First-principles data

one H2S molecule on free-standing monolayer h-BN with a ten-atom hole (two fused rings) whose 8 rim atoms each carry one H, the relaxed defect's two sides differ, and one is called the upper | RPBE-D3(0) on r²SCAN+rVV10 geometries (remark: r2SCAN+rVV10 missed its lab check on the few such cases measured; partly strain, at r2SCAN+rVV10's lattice constant) | barrier to pass through the sheet from its physisorption well on the upper side 0.29 eV